Ga on Si's site near the interface of amorphous SiO2 on amorphous InGaZnO4, 0.1 Å into the amorphous SiO2 from interface 1, at a site bonded to 4 O; HSE06 hybrid DFT (remark: one site in one model; this method missed its lab check); (0/-1) charge transition level above the a-InGaZnO4 VBM: 1.06 eV; conduction band minimum of amorphous InGaZnO4 minus the (0/-1) charge transition level: 1.56 eV; (0/-1) charge transition level above the a-SiO2 VBM: 1.45 eV; conduction band minimum of amorphous SiO2 minus the (0/-1) charge transition level: 6.02 eV
hexagonal La2O3, F–N complex (F_O–N_O), charge -1, spin 1/2, on the O site with 6 La at a mean 2.73 Å and the O site with 4 La at a mean 2.39 Å, about Cs symmetry, nucleus: La with 7 O at 2.31 to 2.77 Å, 3.96 Å from the atom with the most spin; HSE06 hybrid DFT (remark: hardly checked against measurements for such a metal; this charge is never the stable one; the defect's images may have set the spin's place; the orbital term is left out, and may be large; the isotropic part lacks core polarization); smallest-magnitude principal value of the HFC tensor A(¹³⁹La): 15.5 MHz; intermediate-magnitude principal value of the ¹³⁹La hyperfine tensor: 15.6 MHz; principal ¹³⁹La hyperfine coupling of largest magnitude: 16.7 MHz
O vacancy near the interface of amorphous SiO2 on one-layer MoS2, 2.5 Å into the amorphous SiO2 from interface 1, total charge 0, reaction: Si-Si + HCl → Si-Cl + H-Si; HSE06+D3(BJ) + transition-state theory with a kT/h prefactor (remark: one path at one site in one model; not checked against measurements); log10(k_f/s⁻¹) with zero-point energy correction at 125 °C: 1.8; log10(k_f/s⁻¹) with zero-point energy correction at 400 °C: 6.6; log10 k_r (s⁻¹, ZPE-corrected, T = 125 °C): -23.5; log10 k_r (s⁻¹, ZPE-corrected, T = 400 °C): -8.4
unmodified MgO (100) surface, ordered monolayer of the alcohol C10H5F17O (R-OH → RO* + H*, R = 1H,1H,2H,2H-perfluorodecyl, H* on a surface anion), grafting density 2.84 molecules/nm², 1 per simulation cell; rev-vdW-DF2 (remark: this kind of calculation missed its lab check; protons moved, so the layer isn't quite the equation's product); z_max(molecules) − z_max(uncoated surface), excluding H atoms: 12.4 Å
T-phase (P42/nmc) Hf0.5Zr0.5O2 (101) film with 6 layers of metal ions and vacuum on both sides, indexed on a 3.6 × 3.6 × 5.2 Å cell, Hf and Zr in alternate planes, with 2 H2O taken up on each face, doped with 2 N for O and 1 O vacancy per 45 Å² cell, dopants in the second cation layer at the face with the higher vacuum level before doping; one-shot HSE06 on r2SCAN+rVV10 orbitals and geometries (remark: not checked against measurements; includes a lasting rearrangement of the host); energy to dissolve nitrogen, consuming NH3 and producing H2O: 2.400 eV per N
NaCl-type AlN with 4.17% Ca and 4.17% Sn substitution on the cation sublattice, fully relaxed, single Al44Ca2Sn2N48 SQS; r2SCAN+rVV10; volume per cation: 17.26 Å³
amorphous Ga-Zn oxide (Ga:Zn = 1:2), Zn atom (bonded to 3 O; to 4 O without the defect; 1.96 Å from the defect) at an O vacancy with one H 2.4 Å away (charge -1; as H on metal; the missing O was bonded to 1 Ga and 3 Zn; the metals nearest to the vacant site are Zn at 1.6 Å, Ga at 1.8 Å, Zn at 2.0 Å, Zn at 2.5 Å and Zn at 3.5 Å); r2SCAN meta-GGA (remark: not checked against measurements; a learned potential made the glass; metals trap two of the electrons, and in HSE06 such forms are almost never as stable as charge +1; without the cell's charged background, about 0.2 eV higher per unit of positive charge; with the core hole its sign may differ); ΔE_B(Zn 1s, initial state) with respect to the pristine-film Zn average: 0.63 eV; initial-state Zn 1s core-level shift (CLS) from the same atom's binding energy in the pristine structure: 0.30 eV
ordered In0.75Al0.25As (P-43m), interstitial Ag atom, chemically ordered alloy; DD-RSH-CAM + a hydrogenic model with r2SCAN's band mass (remark: a lower state may be missing; spin-orbit coupling matters here, and is left out; less sure for a partly filled d or f shell; this method missed its lab check); charge-state transition level (0/1+) referenced to the VBM: 1.15 eV; donor ionization energy (0/1+): 0.00 eV